atomic O on the Rh(100) surface, 1.7 O atoms/nm², most stable site | rev-vdW-DF2 | vibrational frequency of O in the fixed host (lowest of three modes): 179 cm⁻¹ | vibrational frequency of O in the fixed host (middle of three modes): 184 cm⁻¹ | vibrational frequency of O in the fixed host (highest of three modes): 376 cm⁻¹
cubic gold (Fm-3m), free-standing (111) slab, 5 nm thick,, 21-monolayer film, J ∥ [10-1], 300 K | PBEsol on rescaled r²SCAN geometries (remark: not checked against measurements) | ballistic conductance per width: 58.0 G₀/nm | ballistic conductance per cross-sectional area: 0.908 ×10¹⁵ S/m² | ratio to the bulk's ballistic conductance per area: 0.989 | ratio to the bulk's conductivity (at the same constant relaxation time): 0.942
hydroxyl-covered monoclinic HfO2(001) with a bridging OH density of 7.6 × 10¹⁴ cm⁻², surface Hf atom (bonded to 6 O, and to N of the adsorbate; 1.0 Å below the adsorbate-free surface's top heavy atom) beside reacted HfCp(NMe2)3 (turned into C11H24HfN3 (with H from the slab, on Hf and O)), at a coverage of 0.95/nm² | r²SCAN ΔSCF on r²SCAN+rVV10 geometries (remark: its lab check passed, but had no case like this; its calibration, in a metal, may not carry over; other products may be lower; less sure for a transition metal in a compound) | core-level Hf 4f7/2 binding energy (from the vacuum level of the adsorbate-free surface, calibrated to one measured line): 21.59 eV
Cu at the coincidence interface of Ir(111) with β-Si3N4(0001), one solute atom per 1.60 nm², matched at 25:3 surface cells, rotated by 30°, Si3N4 strained by 3.2% and 3.2% | r2SCAN (remark: not checked against measurements; an idealized interface, with no sites tried inside the Si3N4; the fracture surfaces are metastable; includes a transfer of charge that parted faces wouldn't have) | free-surface segregation energy from a substitutional site in bulk Ir (negative if bound) (solute on the Si3N4 fracture surface): 0.13 eV
reconstructed SrO-terminated tetragonal SrTiO3(001) after hydroxylation, with bridging OH on two Sr and lattice OH, in which 5.0 OH per nm² have been replaced by F, reaction OH(surface) + 1/2 F2(g) → F(surface) + 1/2 O2(g) + 1/2 H2(g), A = 1.21 nm² per surface cell | rev-vdW-DF2//r²SCAN+rVV10 (remark: not checked against measurements) | mean reaction energy (from zero up to this coverage): -0.92 eV
breaking of the silicon-silicon bond in Si(OH)3-SiH2F (a molecular model of silicon) by HF under aqueous conditions, explicit solvation by 3 further H2O, 1 mol dm⁻³ etchant, by an associative mechanism | PBE0-D3(BJ)/SMD//B3LYP-D4 (remark: this method missed its lab check) | Gibbs energy of the product complex relative to the separated reactants (25 °C): -104.8 kJ/mol
hydroxylated α-Al2O3(0001), with 15.3 bridging OH per nm², C atom (in a molecule with no bond to the surface; bonded to H, C and 2 Co) of intact adsorbed dicobalt hexacarbonyl tert-butylacetylene, coverage 0.73 per nm² | HSE06 ΔSCF on r²SCAN+rVV10 geometries (remark: not checked against measurements) | core-level C 1s binding-energy shift (relative to C bonded to H, C and 2 Co in gaseous CCTBA): -1.17 eV
zircon-type hafnium(IV) silicate, manganese substituting for hafnium (Mn_Hf), M_tot = 4 μ_B at q = -1, M_tot = 5 μ_B at q = -2 | r2SCAN (remark: such barriers missed their lab check, and real ones can be far lower) | Marcus capture barrier (electron capture at charge -1): 1.13 eV | classical capture barrier from the configuration-coordinate curves (hole capture at charge -2): 0.83 eV | Marcus capture barrier (hole capture at charge -2): 0.41 eV
cubic InAl3P4 (P-43m), gold at an interstitial site (Au_i), chemically ordered alloy | DD-RSH-CAM (remark: a lower state may be missing; this method missed its lab check) | highest stable charge: 1 e | lowest stable charge: -1 e
α-cristobalite SiO2(101) with a single-silanol density of 4.9 nm⁻², band of the bend of OH bonded to Si (mixed with the Si-O stretch of OH bonded to Si; motion of the slab's own bonds; the highest in wavenumber of 3 such; one mode per cell) at the reacting site after the step Ta-O-H* + HfCl4 → Ta-O-HfCl3* + HCl (earlier: TaCl5 binds at O-H and loses Cl as HCl, then H2O replaces the grafted group's Cl with OH, releasing HCl (four times)), A_cell = 1.6 nm² | rev-vdW-DF2 (remark: not checked against measurements; the product may have lower forms) | infrared intensity (per cell, field normal to the surface): 120 km/mol
antipolar orthorhombic (Pbca) ZrO2 with Y on 6.25% of the cation sites and Nb on 6.25% of the cation sites, clamped to the polar phase's (001) plane at +2% biaxial strain, in its own lowest orientation, one quasi-random Zr28Y2Nb2O64 cell | r2SCAN (remark: not checked against measurements) | energy relative to the polar Pca21 film: -7.7 meV per formula unit
bcc W, Σ3 (112)[1-10] symmetric tilt GB, strained perpendicular to the boundary plane at 0 K, in-plane lattice constants frozen, 20-site cell, smallest lateral dimension 2.7 Å, interboundary distance 13 Å | PBEsol (remark: not checked against measurements; too small to tell from the scatter between runs) | change in the ideal tensile strength from the perfect crystal's (that being pulled the same way in its smallest cell): -5.0 %